First-principles data

When RbSrSbCl<sub>6</sub> (space group P312) is calculated with r²SCAN+rVV10, the mean Bader effective charge Q<sub>B</sub> of Rb is 0.88 e, the mean Bader effective charge Q<sub>B</sub> of Sr is 1.63 e, the mean Bader effective charge Q<sub>B</sub> of Sb is 1.72 e and the mean Bader effective charge Q<sub>B</sub> of Cl is -0.70 e. When ScPd7As2 (space group I4/mmm) is calculated with DFT-r2SCAN, the mean Bader effective charge Q<sub>B</sub> of Sc is 1.69 e, the mean Bader effective charge Q<sub>B</sub> of Pd is -0.28 e and the mean Bader effective charge Q<sub>B</sub> of As is 0.13 e. When Mg<sub>4</sub>Rh<sub>5</sub>Sn (space group P4/mmm) is calculated with DFT-r2SCAN, the mean Bader effective charge Q<sub>B</sub> of Mg is 1.59 e, the mean Bader effective charge Q<sub>B</sub> of Rh is -1.42 e and the mean Bader effective charge Q<sub>B</sub> of Sn is 0.75 e. When C<sub>2</sub>H<sub>10</sub>GaN (space group C2/c) is calculated with r²SCAN+rVV10, the mean Bader effective charge Q<sub>B</sub> of N is -1.15 e, the mean Bader effective charge Q<sub>B</sub> of H is -0.06 e, the mean Bader effective charge Q<sub>B</sub> of Ga is 1.20 e and the mean Bader effective charge Q<sub>B</sub> of C is 0.29 e. We ran DFT-r2SCAN on BaPd<sub>9</sub>Ge<sub>2</sub> (space group I4<sub>1</sub>/amd) and found that its mean Bader effective charge Q<sub>B</sub> of Ba is 1.33 e, its mean Bader effective charge Q<sub>B</sub> of Pd is -0.25 e and its mean Bader effective charge Q<sub>B</sub> of Ge is 0.45 e. We ran r²SCAN+rVV10 on La5P4Te (space group Immm) and found that its mean Bader effective charge Q<sub>B</sub> of La is 1.67 e, its mean Bader effective charge Q<sub>B</sub> of P is -1.77 e and its mean Bader effective charge Q<sub>B</sub> of Te is -1.29 e. We ran r²SCAN+rVV10 on C10H11CrNO2 (space group P21/m) and found that its mean Bader effective charge Q<sub>B</sub> of N is -1.38 e, its mean Bader effective charge Q<sub>B</sub> of H is 0.07 e, its mean Bader effective charge Q<sub>B</sub> of Cr is 1.26 e, its mean Bader effective charge Q<sub>B</sub> of C is 0.18 e and its mean Bader effective charge Q<sub>B</sub> of O is -1.25 e. We ran DFT-r2SCAN on CaSc<sub>4</sub>Ag<sub>5</sub> (space group P4/mmm) and found that its mean Bader effective charge Q<sub>B</sub> of Ca is 1.32 e, its mean Bader effective charge Q<sub>B</sub> of Sc is 1.55 e and its mean Bader effective charge Q<sub>B</sub> of Ag is -1.50 e. We ran DFT-r2SCAN on La6Rh4Pd (space group I-42m) and found that its mean Bader effective charge Q<sub>B</sub> of La is 1.21 e, its mean Bader effective charge Q<sub>B</sub> of Rh is -1.55 e and its mean Bader effective charge Q<sub>B</sub> of Pd is -1.04 e. We ran DFT-r2SCAN on Y<sub>2</sub>Zn<sub>5</sub>Ge (space group Cmcm) and found that its mean Bader effective charge Q<sub>B</sub> of Y is 1.67 e, its mean Bader effective charge Q<sub>B</sub> of Zn is -0.40 e and its mean Bader effective charge Q<sub>B</sub> of Ge is -1.34 e. When Rb2HgPtBr6 (space group Fm-3m) is calculated with r²SCAN+rVV10, the mean Bader effective charge Q<sub>B</sub> of Rb is 0.88 e, the mean Bader effective charge Q<sub>B</sub> of Hg is 0.40 e, the mean Bader effective charge Q<sub>B</sub> of Pt is 0.51 e and the mean Bader effective charge Q<sub>B</sub> of Br is -0.45 e. We ran DFT-r2SCAN on Co5Pt4 (space group I4/mmm) and found that its mean Bader effective charge Q<sub>B</sub> of Co is 0.44 e and its mean Bader effective charge Q<sub>B</sub> of Pt is -0.55 e. We ran DFT-r2SCAN on Y<sub>2</sub>CoRuGa (space group Imm2) and found that its mean Bader effective charge Q<sub>B</sub> of Y is 1.55 e, its mean Bader effective charge Q<sub>B</sub> of Co is -0.92 e, its mean Bader effective charge Q<sub>B</sub> of Ru is -1.62 e and its mean Bader effective charge Q<sub>B</sub> of Ga is -0.57 e. We ran r²SCAN+rVV10 on Ce<sub>2</sub>Te<sub>5</sub> (space group Cmcm) and found that its mean Bader effective charge Q<sub>B</sub> of Ce is 1.65 e and its mean Bader effective charge Q<sub>B</sub> of Te is -0.66 e. When ScHf<sub>5</sub> (space group Cm) is calculated with DFT-r2SCAN, the mean Bader effective charge Q<sub>B</sub> of Sc is 1.20 e and the mean Bader effective charge Q<sub>B</sub> of Hf is -0.24 e. When Nb<sub>6</sub>MnRu<sub>5</sub> (space group Immm) is calculated with DFT-r2SCAN, the mean Bader effective charge Q<sub>B</sub> of Nb is 1.03 e, the mean Bader effective charge Q<sub>B</sub> of Mn is -0.33 e and the mean Bader effective charge Q<sub>B</sub> of Ru is -1.17 e. When ScIrGa<sub>4</sub> (space group Cmcm) is calculated with DFT-r2SCAN, the mean Bader effective charge Q<sub>B</sub> of Sc is 1.58 e, the mean Bader effective charge Q<sub>B</sub> of Ir is -1.63 e and the mean Bader effective charge Q<sub>B</sub> of Ga is 0.01 e. We ran r²SCAN+rVV10 on C<sub>8</sub>H<sub>4</sub>O<sub>4</sub>Zn (space group P2<sub>1</sub>/c) and found that its mean Bader effective charge Q<sub>B</sub> of Zn is 1.42 e, its mean Bader effective charge Q<sub>B</sub> of H is 0.07 e, its mean Bader effective charge Q<sub>B</sub> of C is 0.41 e and its mean Bader effective charge Q<sub>B</sub> of O is -1.26 e. When Ba<sub>2</sub>BiFeS<sub>5</sub> (space group Pnma) is calculated with r²SCAN+rVV10, the mean Bader effective charge Q<sub>B</sub> of Ba is 1.51 e, the mean Bader effective charge Q<sub>B</sub> of Bi is 1.35 e, the mean Bader effective charge Q<sub>B</sub> of Fe is 1.14 e and the mean Bader effective charge Q<sub>B</sub> of S is -1.10 e. When Zr2RuGa8 (space group P4/mmm) is calculated with DFT-r2SCAN, the mean Bader effective charge Q<sub>B</sub> of Zr is 1.33 e, the mean Bader effective charge Q<sub>B</sub> of Ru is -0.97 e and the mean Bader effective charge Q<sub>B</sub> of Ga is -0.21 e. We ran DFT-r2SCAN on Li4Y3AsS8 (space group R-3m) and found that its mean Bader effective charge Q<sub>B</sub> of Li is 0.91 e, its mean Bader effective charge Q<sub>B</sub> of Y is 2.01 e, its mean Bader effective charge Q<sub>B</sub> of As is 0.96 e and its mean Bader effective charge Q<sub>B</sub> of S is -1.33 e. We ran r²SCAN+rVV10 on PaScCl6 (space group C2/m) and found that its mean Bader effective charge Q<sub>B</sub> of Sc is 1.83 e, its mean Bader effective charge Q<sub>B</sub> of Pa is 2.36 e and its mean Bader effective charge Q<sub>B</sub> of Cl is -0.70 e. We ran DFT-r2SCAN on Ca<sub>4</sub>Ni<sub>4</sub>Ge<sub>3</sub> (space group Cmcm) and found that its mean Bader effective charge Q<sub>B</sub> of Ca is 1.34 e, its mean Bader effective charge Q<sub>B</sub> of Ni is -0.60 e and its mean Bader effective charge Q<sub>B</sub> of Ge is -0.98 e. When TlIn<sub>2</sub>PaBr<sub>8</sub> (space group P2/m) is calculated with r²SCAN+rVV10, the mean Bader effective charge Q<sub>B</sub> of Tl is 0.71 e, the mean Bader effective charge Q<sub>B</sub> of In is 0.76 e, the mean Bader effective charge Q<sub>B</sub> of Pa is 2.40 e and the mean Bader effective charge Q<sub>B</sub> of Br is -0.58 e. When Ag<sub>3</sub>GaAl (space group Cmcm) is calculated with DFT-r2SCAN, the mean Bader effective charge Q<sub>B</sub> of Ag is -0.38 e, the mean Bader effective charge Q<sub>B</sub> of Ga is -0.07 e and the mean Bader effective charge Q<sub>B</sub> of Al is 1.20 e. We ran r²SCAN+rVV10 on CsCu<sub>2</sub>TaS<sub>4</sub> (space group Ama2) and found that its mean Bader effective charge Q<sub>B</sub> of Cs is 0.84 e, its mean Bader effective charge Q<sub>B</sub> of Cu is 0.47 e, its mean Bader effective charge Q<sub>B</sub> of Ta is 1.92 e and its mean Bader effective charge Q<sub>B</sub> of S is -0.93 e. We ran r²SCAN+rVV10 on BiAsN (space group Cm) and found that its mean Bader effective charge Q<sub>B</sub> of Bi is 0.36 e, its mean Bader effective charge Q<sub>B</sub> of As is -0.34 e and its mean Bader effective charge Q<sub>B</sub> of N is -0.02 e. When Ba3MgRuIrO9 (space group P-3m1) is calculated with DFT-r2SCAN, the mean Bader effective charge Q<sub>B</sub> of Ba is 1.61 e, the mean Bader effective charge Q<sub>B</sub> of Mg is 1.77 e, the mean Bader effective charge Q<sub>B</sub> of Ru is 2.01 e, the mean Bader effective charge Q<sub>B</sub> of Ir is 1.93 e and the mean Bader effective charge Q<sub>B</sub> of O is -1.17 e. When HfCo<sub>4</sub>B<sub>4</sub> (space group P4<sub>2</sub>/n) is calculated with DFT-r2SCAN, the mean Bader effective charge Q<sub>B</sub> of Hf is 1.95 e, the mean Bader effective charge Q<sub>B</sub> of Co is -0.09 e and the mean Bader effective charge Q<sub>B</sub> of B is -0.40 e. We ran r²SCAN+rVV10 on Tl<sub>3</sub>ThNp<sub>2</sub>Te<sub>6</sub> (space group C2/m) and found that its mean Bader effective charge Q<sub>B</sub> of Tl is 0.49 e, its mean Bader effective charge Q<sub>B</sub> of Th is 1.92 e, its mean Bader effective charge Q<sub>B</sub> of Np is 1.56 e and its mean Bader effective charge Q<sub>B</sub> of Te is -1.09 e. When La<sub>4</sub>Zn<sub>2</sub>InAl (space group R-3m) is calculated with DFT-r2SCAN, the mean Bader effective charge Q<sub>B</sub> of La is 1.15 e, the mean Bader effective charge Q<sub>B</sub> of Zn is -0.89 e, the mean Bader effective charge Q<sub>B</sub> of In is -1.41 e and the mean Bader effective charge Q<sub>B</sub> of Al is -1.40 e. We ran r²SCAN+rVV10 on C<sub>10</sub>H<sub>6</sub>N<sub>2</sub>O<sub>4</sub> (space group C2/c) and found that its mean Bader effective charge Q<sub>B</sub> of C is 0.36 e, its mean Bader effective charge Q<sub>B</sub> of H is 0.12 e, its mean Bader effective charge Q<sub>B</sub> of O is -0.85 e and its mean Bader effective charge Q<sub>B</sub> of N is -0.47 e.